- (100) surface of TiN, initially bare, with 22.4 hydrogen atoms added per square nanometer, recoil ejection of NH3 from the surface, kick along the outward normal to the group NH3 as a whole, which has 1 N-Ti bond to the surface and whose N lies 0.64 Å below the highest atom, 0.71 nm² cell at 0 K: PBEsol on r2SCAN geometries (remark: not checked against measurements) unrelaxed removal energy of neutral NH$_{3}$ (all atoms fixed) 1.27 eV
- β-Si$_{3}$N$_{4}$(0001) with 6.0 Cl per nm² alongside 6.0 NH per nm², recoil ejection of N from the surface, kick along the outward normal to the N atom, which has 3 N-Si bonds to the surface and lies 1.73 Å below the highest atom, 1.50 nm² cell at 0 K: r2SCAN+rVV10 on r2SCAN geometries (remark: not checked against measurements) energy required to fully detach neutral N without re-optimisation of any atomic positions 11.05 eV
- monoclinic HfO$_{2}$(-111), OH-terminated with 2.3 terminal and 2.3 bridging groups per nm², to which 6.1 HCl per nm² were added, recoil ejection of HCl from the surface, kick along the outward normal to the group HCl as a whole, which has no covalent bonds to the surface and whose Cl is outermost, 1.31 nm² cell at 0 K: PBEsol on r2SCAN geometries (remark: not checked against measurements) unrelaxed removal energy of neutral HCl (all atoms fixed) 0.40 eV
- F-modified MgO(100) (O → 2 F, 2.8 per nm²), initially bare, recoil ejection of Mg from the surface, kick along the outward normal to the Mg atom, which has 4 Mg-F bonds to the surface and is outermost, 1.41 nm² cell at 0 K: r2SCAN meta-GGA (remark: not checked against measurements) energy required to fully detach neutral Mg without re-optimisation of any atomic positions 14.06 eV
- (10-10) surface of GaN with one NH$_{2}$ bonded to each surface Ga and one H bonded to each surface N, recoil ejection of NH2 from the surface, kick along the outward normal to the group NH2 as a whole, which has 1 N-Ga bond to the surface and whose N lies 0.73 Å below the highest atom, 0.99 nm² cell at 0 K: RPBE on r2SCAN geometries (remark: not checked against measurements) unrelaxed removal energy of neutral NH$_{2}$ (all atoms fixed) 3.46 eV
- initially bare amorphous InGaZnO4, then modified (added HCl: 6.0 per nm²), recoil ejection of Cl from the surface, kick along the outward normal to the Cl atom, which has 1 Cl-Zn bond to the surface and lies 0.59 Å below the highest atom, 1.16 nm² cell at 0 K: RPBE on r2SCAN geometries (remark: not checked against measurements; a learned potential made the glass) energy required to fully detach neutral Cl without re-optimisation of any atomic positions 4.15 eV
- initially clean Si(100)-p(2×2) (asymmetric dimers) with 5.1 F/nm² added, recoil ejection of SiF from the surface, kick along the outward normal to the group SiF as a whole, which has 3 Si-Si bonds to the surface and whose Si lies 1.51 Å below the highest atom, 1.18 nm² cell at 0 K: r2SCAN meta-GGA (remark: this method missed its lab check on differences between elements' cohesive energies) unrelaxed removal energy of neutral SiF (all atoms fixed) 6.16 eV
- bare hexagonal La2O3(0001), recoil ejection of O from the surface, kick along the outward normal to the O atom, which has 3 O-La bonds to the surface and is outermost, 1.20 nm² cell at 0 K: HSE06 on r2SCAN geometries (remark: not checked against measurements; may be of another electronic state than r2SCAN's) energy required to fully detach neutral O without re-optimisation of any atomic positions 9.52 eV
- a-Si$_{2}$N$_{2}$O with 1.7 NH$_{2}$/nm², 3.4 OH/nm² and 3.4 NH/nm², recoil ejection of Si(OH) from the surface, kick along the outward normal to the group Si(OH) as a whole, which has 1 Si-O and 2 Si-N bonds to the surface and whose Si lies 2.26 Å below the highest atom, 1.18 nm² cell at 0 K: r2SCAN meta-GGA (remark: not checked against measurements; a learned potential made the glass) unrelaxed removal energy of neutral Si(OH) (all atoms fixed) 13.70 eV
- a-Al$_{2}$O$_{3}$ with OH (reconstructed) + 7.2 HF nm⁻², recoil ejection of AlF2 from the surface, kick along the outward normal to the group AlF2 as a whole, which has 1 Al-O and 2 Al-F bonds to the surface and whose Al lies 1.99 Å below the highest atom, 1.11 nm² cell at 0 K: r2SCAN meta-GGA (remark: not checked against measurements; a learned potential made the glass) unrelaxed removal energy of neutral AlF$_{2}$ (all atoms fixed) 9.59 eV
- surface obtained by adding 3.6 O atoms per nm² to bare Al(111), recoil ejection of AlO from the surface, kick along the outward normal to the group AlO as a whole with ligands that it shared with its neighbours, which has 6 Al-Al, 1 Al-O and 2 O-Al bonds to the surface and whose Al lies 0.61 Å below the highest atom, 0.83 nm² cell at 0 K: r2SCAN+rVV10 on r2SCAN geometries (remark: the same calculation in r2SCAN missed its lab check on differences between elements' cohesive energies) unrelaxed removal energy of neutral AlO (all atoms fixed) 8.12 eV
- surface obtained by adding 9.1 Cl atoms per nm² to bare Cu(111), recoil ejection of Cl from the surface, kick along the outward normal to the Cl atom, which has 3 Cl-Cu bonds to the surface and is outermost, 0.66 nm² cell at 0 K: r2SCAN meta-GGA (remark: this method missed its lab check on differences between elements' cohesive energies) energy required to fully detach neutral Cl without re-optimisation of any atomic positions 2.66 eV
- H-terminated Si$_{0.5}$Ge$_{0.5}$(100)-(2×1) (one H per dimer atom) after addition of 3.3 HF per nm², recoil ejection of SiHF from the surface, kick along the outward normal to the group SiHF as a whole, which has 2 Si-Ge bonds to the surface and whose Si lies 3.13 Å below the highest atom, 1.22 nm² cell at 0 K: r2SCAN+rVV10 on r2SCAN geometries (remark: not checked against measurements) unrelaxed removal energy of neutral SiHF (all atoms fixed) 4.37 eV
- initially bare cubic TaN(100), then modified (added O: 2.6 per nm²), recoil ejection of O from the surface, kick along the outward normal to the O atom, which has 1 O-Ta bond to the surface and is outermost, 0.77 nm² cell at 0 K: PBEsol on r2SCAN geometries (remark: not checked against measurements; may be of another electronic state than r2SCAN's) energy required to fully detach neutral O without re-optimisation of any atomic positions 9.12 eV
- AlN(0001) with a 75:25 NH$_{2}$/NH$_{3}$ termination of the top Al atoms, recoil ejection of H from the surface, kick along the outward normal to the H atom, which has 1 H-N bond to the surface and is outermost, 1.00 nm² cell at 0 K: PBEsol on r2SCAN geometries (remark: not checked against measurements) energy required to fully detach neutral H without re-optimisation of any atomic positions 5.25 eV
- Ge(100)-(2×1), with one H on each dimer atom, recoil ejection of H from the surface, kick 50° from the outward normal at a random open azimuth to the H atom, which has 1 H-Ge bond to the surface and is outermost, 1.28 nm² cell at 0 K: PBEsol on r2SCAN geometries (remark: the same calculation in r2SCAN missed its lab check on differences between elements' cohesive energies) energy required to fully detach neutral H without re-optimisation of any atomic positions 3.15 eV